First-principles data

Calculations on Si: silicon with 3 O and 1 Si added, structure 7e62c0 with DFT (r2SCAN) yield a ΔE vs. initial structure of -1.02 eV.